First-principles data

HSEsol predicts that the (11$\bar{2}$0) facet of Cd2 Hg1 S2 Te1 (space group No. 156) (slab thickness = 4.3 Å) has a theoretical smallest direct gap of 2.570 eV.
HSE06 hybrid DFT gives As1 I1 Mg2 (space group No. 160) a theoretical smallest direct gap of 1.407 eV.
HSE06@PBE gives an atomically thin sheet of ordered InSe$_{0.75}$S$_{0.25}$ (space group No. 8) (N = 2 layers) a theoretical smallest direct gap of 1.835 eV.
HSE03 gives the (11$\bar{2}$0) facet of C2 Si1 Ti1 (space group No. 156) (slab thickness = 6.5 Å) a theoretical smallest direct gap of 1.378 eV.
DFT (PBE) gives the (110) surface of AgO4I (space group I-42m) (11.1 Å film) (remark: doubtful) a theoretical smallest direct gap of 0.653 eV.
HSE03 gives the (010) facet of scandium tantalum oxide (ScTaO$_4$) (space group No. 15) (slab thickness = 16.2 Å) a theoretical smallest direct gap of 4.967 eV.
HSE06+D3(BJ)-ATM gives ordered Mg$_{0.5}$Zn$_{0.5}$Se (space group No. 160) a theoretical smallest direct gap of 2.765 eV.
PW91 predicts that CaHCl (space group P63/mmc) has a theoretical smallest direct gap of 3.822 eV.
HSE06@PBE gives the (110) facet of Lu1 Na1 S1 Se1 (space group No. 109) (slab thickness = 11.9 Å) a theoretical smallest direct gap of 3.196 eV.
rVV10 gives an atomically thin sheet of hafnium tin sulfide (HfSn$_3$S$_8$) (space group No. 164) (1-layer slab) a theoretical smallest direct gap of 0.861 eV.
HSE06@PBE predicts that 1T-HfS$_2$ (space group No. 164) has a theoretical smallest direct gap of 2.783 eV.
HSE06@PBE gives the (100) facet of Bi1 Li1 Se1 Te1 (space group No. 31) (slab thickness = 6.7 Å) a theoretical smallest direct gap of 1.153 eV.